{"compound": "tetragonal TiTaC2", "space_group": "P4/mmm", "method": "DFT (LDA)", "remark": "doubtful: it includes the strain energy of another functional's geometry", "formation energy per atom [eV per atom]": -0.91}
{"compound": "hexagonal NiAg3", "space_group": "P-6m2", "method": "revPBE", "remark": "doubtful: it includes the strain energy of another functional's geometry", "formation energy per atom [eV per atom]": 0.24}
{"compound": "rock-salt LaTe", "space_group": "Fm-3m", "method": "DFT-PBEsol", "formation energy per atom [eV per atom]": -1.60, "measured": "formation enthalpy -279.2 kJ/mol (298 K, Knudsen effusion mass spectrometry)"}
{"compound": "cubic WRu2Pt", "space_group": "Fm-3m", "method": "DFT-PBEsol", "formation energy per atom [eV per atom]": 0.20}
{"compound": "HfVNbN3", "space_group": "I4mm", "method": "DFT-PBEsol", "remark": "not the ground state; doubtful", "formation energy per atom [eV per atom]": -1.44}
{"compound": "hexagonal NbVC2", "space_group": "P-6m2", "method": "PET-OMat-S (machine-learned potential)", "formation energy per atom [eV per atom]": -0.32}
{"compound": "rosiaite-type CaSb2O6", "method": "DFT (r2SCAN)", "formation energy per atom [eV per atom]": -2.14}
{"compound": "trigonal Ti2VCN2", "space_group": "P3m1", "method": "r²SCAN+rVV10", "formation energy per atom [eV per atom]": -1.51}
{"compound": "cubic NaLi3Cl4", "space_group": "Pm-3m", "method": "PBE+D4", "formation energy per atom [eV per atom]": -1.94}
{"compound": "antifluorite Ir2P", "method": "DFT-PBEsol", "formation energy per atom [eV per atom]": -0.44}
{"compound": "rhombohedral ZrMoGe2", "space_group": "R-3m", "method": "DFT-PBEsol", "formation energy per atom [eV per atom]": -0.22}
{"compound": "xenotime YPO4", "method": "DFT-PBE", "formation energy per atom [eV per atom]": -3.01}
{"compound": "Nb7Au", "space_group": "Im-3m", "method": "PET-OMAD-S (machine-learned potential)", "formation energy per atom [eV per atom]": -0.04}
{"compound": "tetragonal ZrSiSe", "space_group": "P4/nmm", "method": "PET-OMAD-S (machine-learned potential)", "formation energy per atom [eV per atom]": -1.19}
{"compound": "hexagonal LiGaAs", "space_group": "P6_3/mmc", "method": "DFT (r2SCAN)", "formation energy per atom [eV per atom]": -0.33}
{"compound": "cubic Zr3TiN4", "space_group": "Pm-3m", "method": "DFT-PBEsol", "formation energy per atom [eV per atom]": -1.91}
{"compound": "tetragonal YScGa2N4", "space_group": "P4mm", "method": "DFT (LDA)", "formation energy per atom [eV per atom]": -1.19}
{"compound": "tetragonal VPdSi", "space_group": "P4/nmm", "method": "PW91", "remark": "doubtful: it includes the strain energy of another functional's geometry", "formation energy per atom [eV per atom]": -0.11}
{"compound": "AgCu2In", "space_group": "P-6m2", "method": "PET-OMat-S (machine-learned potential)", "formation energy per atom [eV per atom]": 0.18}
{"compound": "orthorhombic Si2P2O", "space_group": "Cmc2_1", "method": "DFT-PBEsol", "formation energy per atom [eV per atom]": -0.81}
{"compound": "HfPtSi", "space_group": "F-43m", "method": "PET-OMat-S (machine-learned potential)", "formation energy per atom [eV per atom]": -1.02}
{"compound": "orthorhombic ZrScNi4Si4", "space_group": "Cmmm", "method": "DFT-PBEsol", "formation energy per atom [eV per atom]": -0.88}
{"compound": "InAl2P2As", "space_group": "P3m1", "method": "PET-OMAD-S (machine-learned potential)", "formation energy per atom [eV per atom]": -0.39}
{"compound": "cubic YAu2Sn", "space_group": "Fm-3m", "method": "LAK", "formation energy per atom [eV per atom]": -0.61}
{"compound": "trigonal ScCuS2", "space_group": "P3m1", "method": "SevenNet-0 (machine-learned potential)", "formation energy per atom [eV per atom]": -1.31}
{"compound": "rhombohedral Sr3Ga3SiGe2H3", "space_group": "R3", "method": "PET-OMAD-S (machine-learned potential)", "formation energy per atom [eV per atom]": -0.51}
{"compound": "smithsonite (ZnCO3)", "space_group": "R-3c", "method": "MACE-MPA-0 (machine-learned potential)", "formation energy per atom [eV per atom]": -1.58, "measured": "formation enthalpy -812.78 kJ/mol (298.15 K)"}
{"compound": "In2AlP2Sb", "space_group": "I-4m2", "method": "DFT-PBEsol", "formation energy per atom [eV per atom]": -0.20}
{"compound": "cubic Cs2GeCl6", "space_group": "Fm-3m", "method": "DFT-PBEsol", "formation energy per atom [eV per atom]": -1.49, "measured": "formation enthalpy -1451 kJ/mol (single crystal, 298 K)"}
{"compound": "tetragonal InGa2P3", "space_group": "I-4m2", "method": "PBE+D3(BJ)", "formation energy per atom [eV per atom]": -0.35}
{"compound": "tetragonal Ga2AlP2Sb", "space_group": "I-4m2", "method": "DFT-PBEsol", "formation energy per atom [eV per atom]": -0.31}
{"compound": "cubic Ru4AlSi3", "space_group": "Im-3m", "method": "PET-OMAD-S (machine-learned potential)", "formation energy per atom [eV per atom]": -0.76}